First-principles data

Li2BrI in Cm, (010) surface, 8.6 Å film
functional: HSE06 hybrid DFT
calculated band gap: 5.55 eV

Ni4Co3Fe2 in C2/m, monoclinic
functional: r2SCAN+rVV10
magnetic moment: 1.55 μB/atom

In7GaTe4Se4 in Pm
functional: optB88-vdW
remark: doubtful: it includes the strain energy of another functional's geometry
formation energy: -0.38 eV/atom

Mn3Sb, (111) film, about 9 Å thick, with Fe for the outermost Mn
functional: HSE06 hybrid DFT
calculated band gap: 0.00 eV

Sn2Pb2Se2STe in Amm2, orthorhombic
functional: r2SCAN+rVV10
density: 7.179 g/cm³
mean distance to the nearest neighbour: 2.788 Å
lattice constant a: 8.687 Å
lattice constant b: 4.279 Å
lattice constant c: 12.06 Å
mean distance from S to its nearest neighbour: 2.745 Å

ZrHfSeTe3 in Cm, monoclinic
functional: r2SCAN+D3(BJ)
mean spacing of the layers: 6.671 Å

CdHgZn3Te5 in P1, neutral Zn vacancy (site 1 of 3), 30-atom cell
functional: HSE06 hybrid DFT
remark: doubtful: the run may have ended in a false, metastable or unconverged electronic or spin state
calculated widest gap near the Fermi level: 1.395 eV
calculated gap between filled and empty levels: 0.000 eV

CrMnF5 in C2/c, monoclinic, cadmium substitutional on chromium (Cd_Cr), 25% Cd substitution
functional: r2SCAN meta-GGA
lattice constant a: 8.638 Å
lattice constant b: 6.325 Å
lattice constant c: 7.495 Å
mean distance from the doped site to its 6 nearest neighbours: 2.182 Å
change in volume per atom: 2.337 %

Ni4TiP2 in P4_2/mnm, tetragonal
functional: DFT-LDA
remark: doubtful: it includes the strain energy of another functional's geometry
formation energy: -0.77 eV/atom

Sn4Ag2Ni3Pd3 in P2/m, monoclinic, neutral silver monovacancy (V_Ag) (site 2 of 2), 24-atom cell, chemical potentials of the pure elements
functional: r2SCAN meta-GGA
formation energy: 0.28 eV

WK3S4(001) surface in I-43m, cubic, d_slab = 7.6 Å
functional: DFT (PBEsol)
remark: doubtful
density of states within about 0.2 eV of the Fermi level: 0.673 states/eV per atom

AlGa4La in Cmcm, orthorhombic
functional: DFT (PBEsol)
calculated band gap: 0.00 eV